We ran r²SCAN+rVV10 on ordered Rb0.5Na0.5AlTe2 (C2/c, No. 15) and found that its net magnetic moment is 0.00 μB/atom.
When the (0 1 0) surface of lanthanum actinium beryllium oxide LaAcBe2O5 (Cc, No. 9) is calculated with r2SCAN, the surface energy is 1.69 J/m2.
We ran r²SCAN+rVV10 on the iridium gallium germanide Ir4GaGe3 (R3, No. 146) and found that its net magnetic moment is 0.00 μB/atom.
When the sodium lithium thallium antimonide NaLiTlSb (P4/nmm, No. 129) (temperature: 300, bands: hse06, doping: 19) is calculated with Boltzmann transport at a constant relaxation time (r²SCAN's bands fitted to HSE06's, with spin-orbit coupling), the Seebeck coefficient with 10¹⁹ electrons per cm³ at 300 K from the bands alone is -171 μV/K, the conductivity mass with 10¹⁹ electrons per cm³ at 300 K is 0.15 mₑ, the complexity factor with 10¹⁹ electrons per cm³ at 300 K is 3.5, the peak power factor with electrons at 300 K for 10 fs is 5.8 μW/(cm K²), the peak power factor with electrons at 300 K for 10 fs along the best axis is 14.8 μW/(cm K²) and the ratio of the best axis's peak power factor with electrons at 300 K to the worst axis's at that doping is 3.2.
Measurements on BaThO3 (phase not stated) find a density of 7.66 g/cm³. We ran HSE06 on BaThO3 (barium thorate) (Pnma, No. 62) and found that its calculated least direct gap is 5.55 eV, its density is 7.64 g/cm³ and its energy above competing phases is 12 meV/atom.
We ran r2SCAN on the (11-21) surface of La3Ga3Al2SnO14 (P321) (another cut) and found that its surface energy is 1.37 J/m2.
We ran r²SCAN+rVV10 on Ga2OCl4 (P-1) and found that its formation energy is -1.52 eV/atom.
When V2O3 (vanadium trioxide) (Ibca, No. 73) is calculated with r²SCAN+U with independent particles and r²SCAN+U's gap, the spread of the onset of absorption between polarisations is 0.12 eV, the electronic permittivity by independent particles is 6.09, the absorption coefficient at 589 nm is 5.77 per μm and the limiting solar efficiency of a film 50 nm thick is 9.8 %.
When NaSrTiReO6 (P4mm, No. 99) is calculated with r2SCAN, the bulk modulus is 172 GPa.
We ran r2SCAN on high-temperature barium germanate and found that its bulk modulus is 56 GPa.
When Al6As4O15 (C2/c) is calculated with r2SCAN, the formation energy is -2.47 eV/atom.
We ran r2SCAN on GaVO4 (gallium vanadate) (Cmcm, No. 63) and found that its net magnetic moment is 0.00 μB/atom.
When Ba(IO3)2 (barium iodate) (C2, No. 5) is calculated with r2SCAN, the electronic permittivity by r2SCAN is 3.17.
We ran r2SCAN on ordered ScIn0.5Ga0.5HfN (P3m1, No. 156) and found that its net magnetic moment is 0.00 μB/atom.
We ran r2SCAN on Na2YScSeS3 (R3m, No. 160) and found that its bulk modulus is 50 GPa.
When the thallium praseodymium telluride TlPrTe2 (R-3m, No. 166) is calculated with HSE06 (remark: 4f levels left out), the calculated least direct gap is 1.83 eV and the calculated band gap with spin-orbit coupling is 0.87 eV.